DFT results

Formula	Symmetry	Functional	Result
Sc$_3$MoN$_4$	I$\bar{4}$3m	DFT-HSE06	theoretical band gap E$_g$ 1.58 eV
InAsSe	Pnma	r2SCAN+rVV10	particle elongation (Gibbs–Wulff construction) 1.09; flatness of the minimum-surface-energy crystal shape 3.01; percentage area of the main crystallographic form in the equilibrium habit 60 %; average surface energy γ$_{avg}$ of the Wulff particle 0.37 J/m^2; energy of formation of a 5 nm nanocrystal -0.313 eV per atom; sphericity of the equilibrium crystal shape 0.741